We ran DFT-HSE06 on a neutral missing Ba atom in Ba2As (Fm-3m) (supercell of 24 atoms) and found that its density of states within about 0.4 eV of the Fermi energy is 0.532 states/eV per atom.